Formula; Symmetry; Case; Theory; Result
FeCaO₂; I4₁/amd, No. 141; -; PBEsol+DMFT at 600 K, paramagnetic; "largest instantaneous local moment along one axis by DMFT 3.87 μB; paramagnet's largest lasting local moment along one axis by DMFT 3.85 μB; gap of the paramagnet by DMFT 2.9 eV"
V₄HfO₆; C2/m, No. 12; -; PBEsol+DMFT at 600 K, paramagnetic; "largest instantaneous local moment along one axis by DMFT 2.96 μB; paramagnet's largest lasting local moment along one axis by DMFT 2.87 μB; gap of the paramagnet by DMFT 2.1 eV"
CoRh2O4; Fd-3m; -; PBEsol+DMFT at 600 K, paramagnetic; "largest instantaneous local moment along one axis by DMFT 2.89 μB; paramagnet's largest lasting local moment along one axis by DMFT 2.86 μB; gap of the paramagnet by DMFT 2.2 eV"
Na4MnO4; Fmm2; -; PBEsol+DMFT at 600 K, paramagnetic; "largest instantaneous local moment along one axis by DMFT 3.10 μB; paramagnet's largest lasting local moment along one axis by DMFT 2.89 μB; gap of the paramagnet by DMFT 0.8 eV"
perovskite RhSrO₃; Pnma, No. 62; -; r2SCAN+DMFT at 600 K, paramagnetic; "largest instantaneous local moment along one axis by DMFT 1.38 μB; paramagnet's largest lasting local moment along one axis by DMFT 0.48 μB; paramagnet's gap by DMFT 0.0 eV"
Be₂VP₂O₈; P2₁/c, No. 14; -; r2SCAN+DMFT at 600 K, paramagnetic; "largest instantaneous local moment along one axis by DMFT 3.02 μB; paramagnet's largest lasting local moment along one axis by DMFT 3.00 μB; gap of the paramagnet by DMFT 4.9 eV"
RuBaF₅; P2₁/c, No. 14; -; PBEsol+DMFT at 600 K, paramagnetic; "largest instantaneous local moment along one axis by DMFT 1.23 μB; gap of the paramagnet by DMFT 1.8 eV"
NaCa3Mn8Si8; P4/mmm; double counting: fixed, bands: r2scan, kelvin: 600; r2SCAN+DMFT at 600 K with a fixed double counting, paramagnetic; largest instantaneous local moment along one axis by DMFT 2.33 μB
MnSi2B2O8; P-31c; -; PBEsol+DMFT at 600 K, paramagnetic; "largest instantaneous local moment along one axis by DMFT 4.91 μB; paramagnet's largest lasting local moment along one axis by DMFT 4.90 μB; gap of the paramagnet by DMFT 6.8 eV"
GeVO₄; P-1, No. 2; -; r2SCAN+DMFT at 600 K, paramagnetic; "largest instantaneous local moment along one axis by DMFT 1.52 μB; paramagnet's largest lasting local moment along one axis by DMFT 0.96 μB"
La2CuO4; Cmce; -; r2SCAN+DMFT at 600 K, paramagnetic; "largest instantaneous local moment along one axis by DMFT 0.92 μB; paramagnet's largest lasting local moment along one axis by DMFT 0.80 μB"
VCu₃O₆; Cmc2₁, No. 36; -; PBEsol+DMFT at 600 K, paramagnetic; "largest instantaneous local moment along one axis by DMFT 0.95 μB; paramagnet's largest lasting local moment along one axis by DMFT 0.83 μB"